- MoW2TaP4 (space group C2): r2SCAN meta-GGA a-axis length 7.216 Å, b lattice parameter 5.634 Å, unit cell dimension c 6.510 Å, crystal density 10.81 g cm⁻³, avg. NN distance r_NN 2.460 Å, angle between the a and c axes of the conventional cell 116.9 °